Relaxed structures from a DFT study of these cases:
- a C vacancy with added 4 H near the interface of SiO2 on the polar faces of 4H-SiC
- a C vacancy near the interface of SiO2 on the polar faces of 4H-SiC

They can include metastable forms and reference structures, such as a clean host or a free molecule. Learned potentials proposed many of the starting structures, and made any amorphous part.

A periodic cell (C90H12O63Si120), relaxed in r2SCAN:
285
Lattice="11.0972 0 0 -0.4268 11.089 0 -0.8096 0.6209 25.9901" pbc="T T T"
C 4.057 4.632 0.487
C 4.925 1.631 0.625
C 3.168 7.62 0.607
C 10.845 0.105 0.738
C 7.955 1.035 0.711
C 1.88 2.377 0.732
C 0.967 5.297 0.704
C 6.155 6.859 0.678
C 8.273 9.02 0.681
C 2.313 10.554 0.732
C 10.007 3.046 0.76
C 7.027 3.885 0.751
C 9.179 6.062 0.791
C 0.179 8.284 0.778
C 5.299 9.809 0.76
Si 2.749 5.85 1.147
Si 3.619 2.894 1.209
Si 7.029 10.314 1.247
Si 6.591 2.17 1.321
Si 5.734 5.126 1.272
Si 7.85 7.316 1.332
Si 4.875 8.079 1.312
Si 1.891 8.812 1.318
Si 4.029 11.037 1.336
Si 1.454 0.655 1.351
Si 0.598 3.573 1.355
Si 8.731 4.314 1.362
Si -0.229 6.582 1.411
Si 9.978 9.493 1.355
Si 9.628 1.358 1.468
C 3.612 2.894 3.136
C 2.746 5.84 3.101
C 1.462 0.66 3.232
C 6.59 2.147 3.209
C 0.609 3.604 3.233
C 8.728 4.355 3.233
C 5.723 5.108 3.171
C 7.87 7.314 3.216
C 4.876 8.064 3.197
C 1.901 8.798 3.207
C 9.994 9.515 3.237
C 7.03 10.304 3.169
C 4.031 11.028 3.215
C 9.597 1.38 3.302
C -0.226 6.57 3.264
Si 6.169 0.422 3.833
Si 3.178 1.171 3.825
Si 5.303 3.384 3.813
Si 2.33 4.125 3.787
Si 7.431 5.59 3.835
Si 4.443 6.334 3.805
Si 1.493 7.066 3.832
Si 6.587 8.566 3.821
Si 3.602 9.296 3.838
Si 0.203 1.888 3.892
Si 8.299 2.63 3.857
Si 10.436 4.843 3.861
Si 9.576 7.799 3.87
Si 0.613 10.016 3.854
Si 8.721 10.745 3.878
C 6.17 0.414 5.726
C 3.177 1.163 5.726
C 8.305 2.634 5.733
C 5.304 3.378 5.713
C 2.324 4.13 5.692
C 10.429 4.854 5.736
C 7.432 5.593 5.73
C 4.449 6.334 5.714
C 1.491 7.066 5.733
C 6.586 8.562 5.726
C 3.604 9.289 5.732
C 0.616 10.014 5.747
C 0.193 1.889 5.768
C 9.578 7.802 5.755
C 8.719 10.75 5.763
Si 6.6 2.144 6.325
Si 3.587 2.9 6.329
Si 0.618 3.633 6.339
Si 4.034 11.009 6.345
Si 1.472 0.65 6.367
Si 9.572 1.392 6.373
Si 8.722 4.363 6.353
Si 5.723 5.102 6.352
Si 2.759 5.834 6.371
Si -0.221 6.575 6.357
Si 7.86 7.322 6.356
Si 4.882 8.057 6.36
Si 1.906 8.789 6.375
Si 10.005 9.525 6.385
Si 7.01 10.276 6.388
C 1.465 0.642 8.248
C 6.601 2.145 8.193
C 3.562 2.893 8.218
C 0.61 3.639 8.204
C 8.725 4.364 8.23
C 5.721 5.099 8.245
C -0.211 6.581 8.237
C 7.86 7.329 8.236
C 4.036 11.002 8.242
C 9.562 1.39 8.252
C 2.764 5.824 8.281
C 4.886 8.052 8.26
C 1.914 8.791 8.271
C 10.007 9.528 8.271
C 7.008 10.283 8.29
Si 4.877 1.671 8.712
Si 1.841 2.385 8.83
Si 10.019 3.113 8.837
Si 7 3.86 8.843
Si 9.166 6.114 8.827
Si 7.849 0.931 8.927
Si 4.035 4.577 8.928
Si 1.05 5.338 8.898
Si 6.165 6.819 8.892
Si 3.191 7.55 8.917
Si 0.203 8.301 8.895
Si 8.294 9.046 8.904
Si 5.307 9.77 8.925
Si 2.341 10.523 8.901
Si -0.676 11.259 8.899
H 4.927 1.848 10.165
C 1.677 2.376 10.689
C 10.009 3.106 10.701
C 7.026 3.875 10.7
C 9.186 6.132 10.682
C 1.061 5.331 10.814
C 6.193 6.819 10.798
C 3.205 7.534 10.829
C 0.214 8.304 10.788
C 8.304 9.055 10.802
C 5.322 9.709 10.832
C 2.364 10.529 10.799
C -0.677 11.27 10.796
C 7.823 0.959 10.853
H 2.628 2.818 10.933
C 4.076 4.574 10.862
Si 8.744 4.373 11.128
Si 1.475 0.67 11.403
Si 0.544 3.63 11.442
Si 5.829 5.103 11.42
Si -0.232 6.57 11.4
Si 7.907 7.309 11.4
Si 1.922 8.787 11.425
Si 10.023 9.545 11.4
H 5.476 0.918 11.465
Si 9.568 1.435 11.456
H 3.769 1.583 11.545
Si 2.778 5.803 11.477
Si 4.917 8.015 11.479
Si 7.017 10.286 11.452
Si 6.593 2.277 11.646
Si 4.055 10.863 11.607
Si 4.268 2.965 11.873
C 8.785 4.339 12.859
C 1.54 0.698 13.266
C 5.873 5.073 13.332
C -0.244 6.545 13.304
C 7.942 7.279 13.297
C 1.913 8.797 13.304
C 10.053 9.568 13.272
C 7.05 10.277 13.347
C 9.635 1.452 13.437
C 0.617 3.626 13.404
C 2.818 5.853 13.383
C 4.947 8.039 13.43
C 4.051 10.937 13.506
C 6.734 2.179 13.587
C 3.693 2.966 13.706
Si 7.704 5.449 13.839
Si 10.259 4.808 13.867
Si 1.457 7.075 13.911
Si 9.637 7.827 13.864
Si 0.657 10.056 13.889
Si 8.765 10.781 13.944
Si 6.219 0.407 14.045
Si 3.217 1.151 14.026
Si 0.273 1.878 13.991
Si 8.45 2.887 13.964
Si 4.588 6.292 13.964
Si 6.692 8.522 13.978
Si 2.288 4.205 14.099
Si 3.581 9.191 14.091
Si 5.475 3.434 14.173
C 8.831 4.443 15.19
H 1.296 7.152 15.357
O 9.569 7.955 15.497
O 0.682 10.215 15.538
O 2.974 1 15.65
O 4.787 6.184 15.603
O 7.011 8.556 15.614
O 8.758 10.518 15.579
O 0.454 1.666 15.657
O 1.941 4.521 15.697
O 3.325 8.898 15.696
O 5.638 11.433 15.657
O 5.709 3.723 15.774
Si 8.506 9.006 16.15
Si 1.533 0.542 16.246
H 8.837 4.504 16.275
Si 5.205 4.996 16.635
H 10.422 1.816 17.112
Si 2.379 5.132 17.138
Si 6.238 0.726 17.2
O 2.422 6.748 17.169
Si 3.078 8.234 17.166
O 7.479 1.751 17.318
O 3.865 4.568 17.432
O 8.741 8.951 17.723
O 4.911 1.473 17.771
O 6.22 5.432 17.805
O 4.546 8.166 17.831
O 1.203 11.509 17.848
O 10.045 1.598 17.976
O 6.081 10.404 17.961
O 2.103 9.122 18.107
Si 8.609 2.167 18.395
O 1.487 4.556 18.36
O 8.663 3.791 18.533
O 8.929 6.482 18.727
Si 5.566 9.056 18.7
Si 8.382 7.991 18.97
Si 1.473 10.342 18.967
O 6.774 8.072 19.119
Si 4.577 2.225 19.171
O 3.011 2.597 19.305
O 5.5 3.502 19.443
Si 5.874 5.073 19.384
Si 8.692 5.08 19.516
Si 1.888 3.684 19.68
O 0.056 10.025 19.663
O 8.166 1.452 19.78
H 4.817 5.917 19.932
O 4.804 9.529 20.03
O 0.546 2.964 20.235
O 7.245 5.235 20.233
O 2.488 10.706 20.198
O 4.99 1.158 20.306
O 9.054 8.59 20.297
O 9.833 4.86 20.631
Si 4.042 10.774 20.698
Si 10.09 9.702 20.833
O 2.436 4.648 20.894
Si 8.665 1.172 21.284
Si -0.507 3.595 21.307
O 9.251 10.994 21.326
O 9.512 2.485 21.735
O 1.046 6.705 21.743
O -0.225 9.041 22.088
O 7.345 0.936 22.212
Si 1.646 5.258 22.178
O 4.501 10.683 22.25
O 0.408 4.226 22.51
Si 0.19 7.641 22.752
Si 5.62 11.534 23.074
O 9.956 6.798 23.183
O 2.526 5.538 23.507
O 5.231 1.592 23.833
O 1.134 7.907 24.046
O 8.825 4.459 24.078
O 4.078 3.701 24.199
O 3.932 8.174 24.25
O 2.621 1.572 24.34
O 9.768 2.031 24.3
O 5.082 5.983 24.296
O 6.672 8.246 24.255
O 2.382 10.106 24.311
O 8.705 10.372 24.312
O 6.158 10.656 24.307
O -0.004 11.233 24.309
Si 9.583 5.877 24.451
Si 3.674 5.181 24.595
Si 4.065 2.208 24.734
Si 2.439 8.553 24.75
Si 5.32 7.509 24.8
Si 7.314 9.667 24.819
Si 1.496 11.311 24.88
Si 9.63 11.622 24.865
Si 8.795 3.12 25.023
O 7.446 2.134 25.303
O -0.101 5.66 25.264
O 8.543 6.766 25.332
H 0.989 3.008 25.626
H 6.247 4.495 25.646
H -0.652 8.861 25.672
H 4.457 10.437 25.658

A periodic cell (C90H12O63Si120), relaxed in r2SCAN:
285
Lattice="11.0972 0 0 -0.4268 11.089 0 -0.8096 0.6209 25.9901" pbc="T T T"
C 4.074 4.627 0.488
C 4.941 1.627 0.627
C 3.185 7.615 0.604
C 10.865 0.098 0.737
C 7.976 1.028 0.71
C 1.899 2.372 0.734
C 0.985 5.291 0.705
C 6.173 6.852 0.675
C 8.291 9.013 0.677
C 2.331 10.547 0.731
C 10.027 3.04 0.76
C 7.047 3.879 0.751
C 9.197 6.055 0.793
C 0.197 8.275 0.779
C 5.317 9.804 0.758
Si 2.767 5.845 1.149
Si 3.638 2.89 1.213
Si 7.049 10.307 1.244
Si 6.611 2.163 1.319
Si 5.754 5.12 1.271
Si 7.868 7.308 1.33
Si 4.892 8.073 1.308
Si 1.909 8.806 1.318
Si 4.047 11.031 1.334
Si 1.474 0.649 1.351
Si 0.618 3.568 1.357
Si 8.752 4.306 1.365
Si -0.212 6.573 1.415
Si 9.998 9.486 1.352
Si 9.649 1.351 1.467
C 3.635 2.89 3.139
C 2.765 5.836 3.102
C 1.486 0.655 3.23
C 6.614 2.139 3.206
C 0.632 3.599 3.235
C 8.752 4.346 3.238
C 5.746 5.102 3.172
C 7.892 7.305 3.213
C 4.894 8.058 3.191
C 1.918 8.793 3.207
C 10.018 9.507 3.235
C 7.052 10.296 3.164
C 4.051 11.022 3.213
C 9.623 1.374 3.302
C -0.207 6.559 3.27
Si 6.189 0.415 3.828
Si 3.201 1.167 3.825
Si 5.329 3.377 3.813
Si 2.351 4.121 3.791
Si 7.455 5.581 3.837
Si 4.464 6.328 3.804
Si 1.51 7.061 3.832
Si 6.607 8.555 3.812
Si 3.621 9.29 3.836
Si 0.233 1.885 3.892
Si 8.323 2.622 3.856
Si 10.46 4.831 3.875
Si 9.597 7.792 3.87
Si 0.636 10.016 3.858
Si 8.745 10.737 3.872
C 6.191 0.402 5.72
C 3.205 1.165 5.726
C 8.333 2.62 5.732
C 5.337 3.37 5.714
C 2.351 4.127 5.697
C 7.459 5.58 5.733
C 4.469 6.329 5.713
C 1.504 7.064 5.73
C 6.605 8.545 5.711
C 3.621 9.283 5.729
C 0.234 1.888 5.764
C 10.457 4.836 5.759
C 9.6 7.796 5.755
C 0.64 10.022 5.757
C 8.745 10.742 5.753
Si 9.618 1.385 6.349
Si 6.63 2.127 6.325
Si 3.619 2.901 6.33
Si 4.052 11.003 6.34
Si 1.51 0.661 6.388
Si 0.66 3.618 6.369
Si 8.742 4.344 6.366
Si 5.746 5.098 6.351
Si 2.774 5.838 6.367
Si -0.204 6.566 6.363
Si 7.881 7.312 6.351
Si 4.899 8.053 6.356
Si 1.921 8.786 6.374
Si 10.029 9.521 6.384
Si 7.034 10.255 6.361
C 9.633 1.38 8.211
C 6.647 2.107 8.203
C 3.621 2.908 8.21
C 5.739 5.099 8.243
C -0.206 6.567 8.241
C 7.876 7.315 8.231
C 7.033 10.249 8.247
C 4.047 10.997 8.234
C 1.519 0.667 8.284
C 0.67 3.617 8.255
C 8.738 4.334 8.255
C 2.767 5.839 8.267
C 4.898 8.057 8.258
C 1.919 8.787 8.266
C 10.032 9.527 8.272
Si 4.911 1.659 8.704
Si 7.948 0.87 8.838
Si 10.064 3.091 8.846
Si 9.169 6.091 8.831
Si 1.956 2.401 8.931
Si 6.991 3.832 8.851
Si 4.038 4.611 8.917
Si 1.064 5.339 8.909
Si 6.175 6.824 8.886
Si 3.196 7.56 8.914
Si 0.209 8.286 8.898
Si 8.316 9.028 8.894
Si 5.323 9.785 8.906
Si 2.353 10.507 8.913
Si -0.619 11.257 8.898
H 4.896 1.824 10.157
C 8.106 0.773 10.706
C 10.074 3.078 10.715
C 6.936 3.826 10.721
C 9.147 6.081 10.681
C 4.015 4.675 10.829
C 1.048 5.342 10.823
C 6.17 6.852 10.792
C 3.187 7.577 10.826
C 0.183 8.265 10.79
C 8.313 9.025 10.793
C 5.308 9.804 10.821
C 2.321 10.463 10.802
C -0.581 11.255 10.795
C 1.996 2.422 10.854
H 7.504 1.627 10.972
Si 8.716 4.309 11.125
Si 1.536 0.673 11.42
H 5.849 1.055 11.447
Si 9.691 1.39 11.444
Si 5.741 5.14 11.413
Si -0.274 6.54 11.404
Si 7.892 7.29 11.395
Si 1.875 8.774 11.43
Si 10.033 9.536 11.397
Si 7.041 10.263 11.436
H 4.026 1.275 11.497
Si 0.64 3.618 11.467
Si 2.745 5.866 11.471
Si 4.891 8.069 11.472
Si 3.959 10.888 11.605
Si 3.688 3.005 11.684
Si 6.055 2.502 11.783
C 8.716 4.334 12.849
C 1.489 0.685 13.285
C 5.791 5.093 13.323
C -0.3 6.536 13.307
C 7.892 7.279 13.293
C 1.865 8.798 13.312
C 10.013 9.563 13.271
C 7.014 10.301 13.327
C 9.584 1.454 13.429
C 0.554 3.636 13.425
C 2.761 5.872 13.389
C 4.905 8.066 13.417
C 4.005 10.947 13.505
C 6.591 2.231 13.59
C 3.536 2.971 13.646
Si 7.63 5.448 13.828
Si 8.352 2.89 13.93
Si 10.185 4.8 13.864
Si 1.399 7.083 13.92
Si 9.586 7.822 13.861
Si 0.611 10.053 13.904
Si 8.727 10.784 13.936
Si 6.161 0.428 14.024
Si 3.152 1.154 14.036
Si 0.223 1.881 14.002
Si 4.525 6.322 13.959
Si 6.651 8.539 13.967
Si 5.31 3.465 14.146
Si 2.202 4.225 14.123
Si 3.538 9.204 14.089
C 8.742 4.431 15.176
H 1.23 7.163 15.365
O 9.522 7.957 15.495
O 4.734 6.234 15.599
O 6.97 8.575 15.601
O 0.64 10.218 15.555
O 8.723 10.524 15.571
O 5.632 11.445 15.641
O 2.94 1.002 15.663
O 0.417 1.672 15.666
O 1.894 4.553 15.725
O 3.291 8.917 15.695
O 5.512 3.736 15.753
Si 8.466 9.015 16.145
Si 1.495 0.547 16.257
H 8.738 4.491 16.261
Si 5.128 5.037 16.63
H 10.389 1.815 17.101
Si 6.21 0.732 17.188
Si 2.313 5.182 17.164
O 2.343 6.797 17.179
Si 3.043 8.262 17.168
O 7.437 1.772 17.325
O 3.808 4.661 17.482
O 8.703 8.961 17.718
O 4.875 1.463 17.763
O 6.199 5.426 17.768
O 4.513 8.169 17.828
O 1.591 0.445 17.861
O 6.056 10.407 17.944
O 10.008 1.591 17.962
O 2.094 9.166 18.114
Si 8.582 2.176 18.391
O 1.43 4.588 18.383
O 8.657 3.8 18.527
O 8.907 6.497 18.728
Si 5.534 9.065 18.692
Si 8.351 8.003 18.968
Si 1.447 10.371 18.978
O 6.742 8.08 19.117
Si 4.545 2.232 19.156
O 2.98 2.613 19.278
O 5.473 3.508 19.413
Si 5.852 5.077 19.353
Si 8.675 5.089 19.51
Si 1.861 3.696 19.68
O 0.032 10.031 19.664
O 8.152 1.461 19.781
H 4.803 5.928 19.904
O 4.769 9.551 20.015
O 0.524 2.97 20.241
O 7.219 5.235 20.209
O 2.457 10.733 20.215
O 4.957 1.18 20.306
O 9.02 8.61 20.295
O 9.808 4.872 20.634
Si 4.018 10.793 20.699
Si 10.069 9.708 20.836
O 2.428 4.642 20.899
Si 8.655 1.183 21.285
Si -0.528 3.609 21.311
O 9.243 11.008 21.334
O 9.492 2.499 21.741
O 1.053 6.71 21.744
O -0.241 9.038 22.083
O 7.336 0.94 22.209
Si 1.643 5.26 22.183
O 4.494 10.693 22.244
O 0.394 4.24 22.511
Si 0.193 7.645 22.75
Si 5.62 11.529 23.074
O 9.966 6.797 23.187
O 2.528 5.533 23.511
O 5.243 1.583 23.849
O 1.142 7.919 24.039
O 8.844 4.453 24.08
O 4.085 3.696 24.196
O 3.947 8.166 24.247
O 2.629 1.57 24.343
O 9.793 2.026 24.3
O 5.091 5.976 24.292
O 6.689 8.236 24.253
O 2.405 10.105 24.312
O 8.716 10.37 24.309
O 6.166 10.64 24.295
O 0.012 11.218 24.309
Si 9.6 5.871 24.452
Si 3.682 5.176 24.593
Si 4.073 2.206 24.739
Si 2.453 8.55 24.746
Si 5.334 7.501 24.797
Si 7.327 9.659 24.814
Si 1.511 11.304 24.88
Si 9.647 11.615 24.863
Si 8.818 3.113 25.023
O 7.471 2.124 25.302
O -0.082 5.659 25.264
O 8.558 6.757 25.335
H 1.01 3.006 25.629
H 6.271 4.491 25.647
H -0.633 8.846 25.674
H 4.475 10.434 25.655

A periodic cell (C90H12O63Si120, charge +2), relaxed in HSE06:
285
Lattice="11.0972 0 0 -0.4268 11.089 0 -0.8096 0.6209 25.9901" pbc="T T T"
C 4.072 4.637 0.501
C 4.943 1.637 0.645
C 3.181 7.627 0.622
C 7.977 1.046 0.724
C 0.981 5.302 0.717
C 6.169 6.865 0.696
C 8.288 9.03 0.699
C 10.864 0.112 0.762
C 1.898 2.382 0.756
C 10.025 3.052 0.788
C 7.045 3.892 0.772
C 9.197 6.07 0.802
C 0.196 8.291 0.802
C 5.318 9.818 0.778
C 2.33 10.561 0.754
Si 3.639 2.901 1.219
Si 2.764 5.856 1.155
Si 6.609 2.176 1.332
Si 5.748 5.133 1.277
Si 7.866 7.323 1.338
Si 4.889 8.086 1.318
Si 1.908 8.82 1.331
Si 7.049 10.326 1.254
Si 4.046 11.044 1.346
Si 1.471 0.661 1.367
Si 0.617 3.58 1.37
Si 8.751 4.322 1.375
Si -0.212 6.587 1.427
Si 9.995 9.5 1.367
Si 9.649 1.363 1.484
C 2.765 5.849 3.116
C 6.612 2.153 3.225
C 3.633 2.902 3.152
C 5.743 5.115 3.186
C 7.89 7.321 3.229
C 4.893 8.071 3.21
C 1.918 8.807 3.225
C 7.051 10.311 3.18
C 4.05 11.035 3.231
C 1.483 0.668 3.252
C 9.621 1.385 3.323
C 0.631 3.61 3.254
C 8.751 4.363 3.252
C -0.206 6.575 3.286
C 10.015 9.522 3.256
Si 6.189 0.426 3.829
Si 3.198 1.179 3.827
Si 5.325 3.391 3.811
Si 2.351 4.134 3.791
Si 7.451 5.597 3.833
Si 4.462 6.342 3.804
Si 1.513 7.075 3.836
Si 6.606 8.573 3.817
Si 3.62 9.303 3.839
Si 0.229 1.896 3.901
Si 8.324 2.636 3.852
Si 10.462 4.848 3.869
Si 9.595 7.806 3.873
Si 0.634 10.027 3.864
Si 8.741 10.75 3.88
C 6.192 0.415 5.729
C 3.2 1.173 5.736
C 8.336 2.638 5.735
C 5.331 3.383 5.722
C 2.35 4.14 5.703
C 7.457 5.597 5.74
C 4.47 6.343 5.726
C 1.51 7.078 5.744
C 6.604 8.567 5.73
C 3.622 9.294 5.739
C 0.223 1.899 5.785
C 10.463 4.857 5.759
C 9.598 7.809 5.765
C 0.638 10.032 5.77
C 8.74 10.755 5.771
Si 6.631 2.141 6.292
Si 3.61 2.909 6.318
Si 8.754 4.366 6.324
Si 5.743 5.111 6.333
Si 7.878 7.332 6.344
Si 4.053 11.013 6.327
Si 1.502 0.67 6.382
Si 9.604 1.393 6.357
Si 0.657 3.632 6.353
Si 2.776 5.847 6.364
Si -0.199 6.586 6.351
Si 4.901 8.067 6.354
Si 1.924 8.802 6.372
Si 10.026 9.533 6.381
Si 7.033 10.279 6.375
C 9.604 1.389 8.243
C 6.651 2.143 8.179
C 3.604 2.907 8.212
C 0.663 3.635 8.242
C 8.775 4.367 8.236
C -0.195 6.591 8.239
C 7.87 7.334 8.233
C 4.058 11.008 8.23
C 1.504 0.675 8.29
C 5.748 5.103 8.259
C 2.776 5.842 8.28
C 4.901 8.064 8.267
C 1.929 8.807 8.28
C 10.025 9.537 8.276
C 7.03 10.285 8.288
Si 4.909 1.672 8.666
Si 7.059 3.871 8.697
Si 10.072 3.096 8.821
Si 9.182 6.133 8.802
Si 7.909 0.918 8.895
Si 1.921 2.409 8.904
Si 4.031 4.595 8.906
Si 1.063 5.352 8.896
Si 6.175 6.833 8.887
Si 3.201 7.567 8.909
Si 0.216 8.31 8.886
Si 8.312 9.046 8.893
Si 5.324 9.788 8.903
Si 2.364 10.536 8.895
Si -0.638 11.262 8.895
H 4.967 1.809 10.116
H 6.036 3.233 10.141
C 10.03 3.079 10.688
C 6.83 3.721 10.749
C 9.139 6.093 10.655
C 7.971 0.884 10.832
C 1.834 2.433 10.825
C 4.012 4.562 10.848
C 1.036 5.347 10.812
C 6.157 6.8 10.795
C 3.196 7.559 10.825
C 0.201 8.298 10.782
C 8.305 9.02 10.795
C 5.323 9.785 10.828
C 2.381 10.559 10.805
C -0.629 11.255 10.793
Si 8.746 4.329 11.061
Si 1.483 0.683 11.417
Si -0.265 6.564 11.386
Si 7.875 7.282 11.392
Si 1.901 8.793 11.428
Si 10.021 9.534 11.396
H 5.629 1.12 11.5
Si 9.655 1.399 11.463
H 4.085 1.671 11.537
Si 0.557 3.643 11.454
Si 5.705 5.097 11.462
Si 2.733 5.845 11.473
Si 4.895 8.037 11.484
Si 7.05 10.248 11.455
Si 4.021 10.844 11.625
Si 6.843 2.038 11.702
Si 3.382 2.985 11.678
C 8.654 4.301 12.786
C 1.479 0.684 13.271
C 5.786 5.078 13.314
C -0.31 6.532 13.277
C 7.887 7.257 13.279
C 1.868 8.802 13.298
C 10.011 9.554 13.262
C 7.015 10.271 13.34
C 9.587 1.446 13.442
C 0.529 3.634 13.402
C 2.753 5.865 13.377
C 4.904 8.05 13.421
C 6.642 2.163 13.545
C 4.013 10.968 13.48
C 3.518 2.966 13.595
Si 10.162 4.801 13.802
Si 7.613 5.436 13.798
Si 1.39 7.08 13.904
Si 9.579 7.814 13.85
Si 0.605 10.051 13.897
Si 8.731 10.761 13.95
Si 3.135 1.15 14.024
Si 0.224 1.876 14.009
Si 8.379 2.882 13.95
Si 5.323 3.428 14.047
Si 4.519 6.302 13.966
Si 6.655 8.511 13.976
Si 6.175 0.386 14.062
Si 2.177 4.235 14.122
Si 3.531 9.186 14.091
C 8.737 4.439 15.115
H 1.22 7.161 15.35
O 9.525 7.932 15.474
O 0.638 10.221 15.533
O 2.937 0.993 15.637
O 4.754 6.171 15.581
O 6.983 8.542 15.593
O 8.726 10.491 15.569
O 0.435 1.673 15.655
O 5.516 3.659 15.654
O 1.856 4.548 15.702
O 3.289 8.907 15.682
O 5.615 11.444 15.656
H 8.763 4.506 16.199
Si 8.475 8.983 16.15
Si 1.499 0.537 16.259
Si 5.133 4.938 16.582
H 10.415 1.864 17.139
O 2.386 6.764 17.128
Si 6.211 0.722 17.217
Si 2.321 5.152 17.15
Si 3.047 8.244 17.17
O 7.447 1.749 17.325
O 3.8 4.562 17.395
O 6.2 5.317 17.714
O 8.717 8.921 17.71
O 4.876 1.456 17.769
O 4.515 8.18 17.816
O 1.181 11.496 17.848
O 6.058 10.39 17.942
O 10.008 1.567 17.958
O 2.064 9.123 18.091
Si 8.589 2.162 18.398
O 1.452 4.585 18.377
O 8.672 3.786 18.493
O 8.912 6.47 18.722
Si 5.543 9.05 18.701
Si 8.358 7.973 18.972
Si 1.444 10.33 18.979
O 6.748 8.055 19.091
Si 4.526 2.208 19.17
O 2.965 2.597 19.275
Si 5.847 5.037 19.318
O 5.448 3.482 19.427
Si 8.674 5.062 19.499
Si 1.861 3.69 19.687
O 0.028 10.014 19.66
O 8.157 1.464 19.786
H 4.797 5.922 19.814
O 4.791 9.527 20.026
O 0.518 2.974 20.227
O 7.208 5.208 20.169
O 2.467 10.674 20.2
O 4.936 1.147 20.303
O 9.025 8.586 20.288
O 9.784 4.834 20.636
Si 4.019 10.759 20.707
Si 10.066 9.687 20.835
O 2.429 4.638 20.896
Si 8.657 1.164 21.29
Si -0.527 3.589 21.314
O 9.227 10.977 21.32
O 9.514 2.462 21.751
O 1.059 6.698 21.759
O -0.24 9.019 22.078
O 7.332 0.929 22.205
Si 1.646 5.246 22.185
O 4.499 10.677 22.249
O 0.398 4.226 22.502
Si 0.202 7.638 22.759
Si 5.619 11.524 23.074
O 9.98 6.794 23.212
O 2.53 5.504 23.516
O 5.235 1.574 23.849
O 1.153 7.924 24.044
O 8.836 4.467 24.119
O 4.122 3.705 24.228
O 9.777 2.037 24.33
O 5.086 5.995 24.314
O 3.946 8.187 24.272
O 6.691 8.247 24.286
O 2.396 10.121 24.337
O 8.72 10.381 24.343
O 6.17 10.652 24.306
O 0.009 11.245 24.337
O 2.63 1.589 24.372
Si 9.601 5.88 24.477
Si 3.687 5.18 24.6
Si 4.082 2.21 24.747
Si 5.33 7.518 24.813
Si 2.451 8.566 24.758
Si 7.326 9.673 24.831
Si 1.509 11.324 24.898
Si 9.643 11.63 24.886
Si 8.809 3.124 25.049
O 7.463 2.142 25.343
O -0.09 5.665 25.3
O 8.572 6.774 25.364
H 1.007 3.011 25.651
H 6.265 4.504 25.667
H -0.634 8.866 25.697
H 4.477 10.446 25.675
